formula; space group; method; calculated widest gap near the Fermi level [eV]; calculated gap between filled and empty levels [eV]
NaScP2S6; Fdd2, #43; optPBE-vdW; 2.656; 2.656